Computed values

When Si₂CGe [Pmn2₁, orthorhombic] (+1.5% biaxial strain in the (001) plane, other dimensions held) is calculated with PET-MAD-S 1.6 (machine-learned potential), the strain energy Es is 5.597 meV/atom and the average of the two in-plane principal stresses (tension taken as positive) is 3.926 GPa.
We ran PET-MAD-S 1.6 (machine-learned potential) on K₆NbPSe₈ [R3, rhombohedral] and found that its lowest ω_opt(Γ) (< 0 if imaginary) is 18.87 1/cm.
When Ag2ClI [Amm2] is calculated with rVV10 (remark: doubtful), the electronic DOS in a window of about ±0.2 eV centered on the Fermi energy is 0.039 states/eV per atom.
When LuOs₂Si₂ [I4/mmm, tetragonal] is calculated with DFT-r2SCAN, the volume per atom is 16.3 Å^3/atom.
When Fe2NiCu2 [Immm] is calculated with EAM (force field) (remark: without LO-TO splitting), the highest phonon wavenumber at q = 0 (without LO–TO splitting) is 273 1/cm.
When InGaPSb [R3m] (-0.5% biaxial strain in the (0001) plane) is calculated with B3LYP, the calculated band-gap energy is 0.00 eV.
We ran DFT-PBEsol on HfTiO₄ [Pmmm, orthorhombic] (-3.6% uniaxial strain along [100], other dimensions held) and found that its calculated band-gap energy is 1.99 eV. Experiment gives HfTiO4 (orthorhombic, Pbcn) an optical gap of 3.42 eV (film, as deposited, indirect allowed transition, XPS Hf:Ti 0.48:0.52, optical absorption).
We ran PET-OMAD-S (machine-learned potential) on BaCaTi₂O₆ [Fm-3m, cubic] (+3% biaxial strain in the (110) plane) and found that its lowest ω_opt(Γ) (< 0 if imaginary) is -241.4 1/cm.